DFT results

Crystal; Space group; Theory; N(E) within ~0.2 eV of EF [states/eV per atom]
WTiSi3C5; P3m1; GAM; 0.330